Computed values

[r2SCAN+rVV10] Au-doped Ta(110) with 0.25 ML Au substituted in the surface layer (remark: the added element's arrangement is assumed): d-band centre of top-layer Au relative to the Fermi level = -4.72 eV, d-band centre of top-layer Ta relative to the Fermi level = 1.01 eV
[r2SCAN+rVV10] Au-doped Cu(111) with 0.25 ML Au substituted in the surface layer (remark: the added element's arrangement is assumed): d-band centre of top-layer Au relative to the Fermi level = -4.49 eV, d-band centre of top-layer Cu relative to the Fermi level = -2.69 eV